formula  symmetry  method  result
KSr2AcTe4  P2/m  r²SCAN+rVV10  m_e* (DOS) 0.64 m_0; N_c at 300 K 1.3e+19 per cm³; energy separation between the two lowest conduction bands 1.62 eV; effective mass of holes 0.87 m_0; hole density-of-states effective mass 1.2 m_0; effective density of states in the valence band at 300 K 3.1e+19 per cm³
WOF3  P212121  r²SCAN+U  m_e* (DOS) 7.0 m_0; N_c at 300 K 4.6e+20 per cm³; energy difference from the first conduction band to the next with the same spin 0.61 eV; effective mass of holes 21 m_0; hole density-of-states effective mass 13 m_0; effective density of states in the valence band at 300 K 1.1e+21 per cm³
C6H14O  C2/m  r²SCAN+rVV10  m_e* (DOS) 1.1 m_0; N_c at 300 K 2.8e+19 per cm³; energy separation between the two lowest conduction bands 0.69 eV; effective mass of holes 5.6 m_0; hole density-of-states effective mass 7.6 m_0; effective density of states in the valence band at 300 K 5.3e+20 per cm³
CaZnHf2N4  Cmcm  r2SCAN meta-GGA  m_e* (DOS) 0.83 m_0; N_c at 300 K 1.9e+19 per cm³; energy separation between the two lowest conduction bands 0.07 eV; effective mass of holes 0.91 m_0; hole density-of-states effective mass 1.1 m_0; effective density of states in the valence band at 300 K 2.9e+19 per cm³
MgCdSe2  Pc  r²SCAN+rVV10  m_e* (DOS) 0.16 m_0; N_c at 300 K 1.7e+18 per cm³; energy separation between the two lowest conduction bands 1.37 eV; effective mass of holes 1.1 m_0; hole density-of-states effective mass 1.9 m_0; effective density of states in the valence band at 300 K 6.4e+19 per cm³
Gd4Si2O7S3  I41/amd  r2SCAN meta-GGA  m_e* (DOS) 9.2 m_0; N_c at 300 K 7e+20 per cm³; energy difference from the first conduction band to the next with the same spin 0.00 eV; energy distance to the bottom of the conduction band of opposite spin 0.34 eV; effective mass of holes 7.6 m_0; hole density-of-states effective mass 4.6 m_0
Ra2ZnP2  Ibam  r²SCAN+rVV10  m_e* (DOS) 0.53 m_0; N_c at 300 K 9.6e+18 per cm³; energy separation between the two lowest conduction bands 0.13 eV; effective mass of holes 0.50 m_0; hole density-of-states effective mass 2.5 m_0; effective density of states in the valence band at 300 K 9.9e+19 per cm³
Mg2NiNb2O8  C2/c  r²SCAN+U  m_e* (DOS) 7.6 m_0; N_c at 300 K 5.3e+20 per cm³; energy difference from the first conduction band to the next with the same spin 0.00 eV; energy distance to the bottom of the conduction band of opposite spin 0.33 eV; effective mass of holes 3.0 m_0; hole density-of-states effective mass 2.8 m_0
C12H16Cl4N2Pd  C2/m  r²SCAN+rVV10  m_e* (DOS) 10 m_0; N_c at 300 K 8e+20 per cm³; energy separation between the two lowest conduction bands 0.48 eV; effective mass of holes 33 m_0; hole density-of-states effective mass 23 m_0; effective density of states in the valence band at 300 K 2.9e+21 per cm³
CrNpF6  R-3  r²SCAN+U  m_e* (DOS) 5.0 m_0; N_c at 300 K 2.8e+20 per cm³; energy difference from the first conduction band to the next with the same spin 0.00 eV; energy distance to the bottom of the conduction band of opposite spin 1.11 eV; effective mass of holes 29 m_0; hole density-of-states effective mass 21 m_0
kukharenkoite-(La) (Ba2La(CO3)3F)  -  r2SCAN meta-GGA  m_e* (DOS) 36 m_0; N_c at 300 K 5.5e+21 per cm³; energy separation between the two lowest conduction bands 0.00 eV; effective mass of holes 2.9 m_0; hole density-of-states effective mass 3.4 m_0; effective density of states in the valence band at 300 K 1.5e+20 per cm³
MgCr2O2(PO4)2  P-1  r²SCAN+U  m_e* (DOS) 4.4 m_0; N_c at 300 K 2.3e+20 per cm³; energy difference from the first conduction band to the next with the same spin 0.90 eV; energy distance to the bottom of the conduction band of opposite spin 1.97 eV; effective mass of holes 2.6 m_0; hole density-of-states effective mass 5.6 m_0
LiPaICl4  C2/m  r²SCAN+rVV10  m_e* (DOS) 15 m_0; N_c at 300 K 1.4e+21 per cm³; energy difference from the first conduction band to the next with the same spin 0.06 eV; hole density-of-states effective mass 29 m_0; effective density of states in the valence band at 300 K 3.8e+21 per cm³; energy offset ΔE to the next same-spin valence band 0.00 eV
Cs2SrYbSb2  P-4m2  r²SCAN+rVV10  m_e* (DOS) 0.35 m_0; N_c at 300 K 5.1e+18 per cm³; energy separation between the two lowest conduction bands 0.27 eV; energy separation between the two highest valence bands 0.00 eV
C5H6FN3O3  P21/m  r²SCAN+rVV10  m_e* (DOS) 7.2 m_0; N_c at 300 K 4.8e+20 per cm³; energy separation between the two lowest conduction bands 0.00 eV; effective mass of holes 4.7 m_0; hole density-of-states effective mass 5.0 m_0; effective density of states in the valence band at 300 K 2.8e+20 per cm³
K2PuAs2O6  C2/m  r2SCAN meta-GGA  m_e* (DOS) 4.5 m_0; N_c at 300 K 2.4e+20 per cm³; energy difference from the first conduction band to the next with the same spin 0.15 eV; energy distance to the bottom of the conduction band of opposite spin 1.06 eV; effective mass of holes 2.8 m_0; hole density-of-states effective mass 7.2 m_0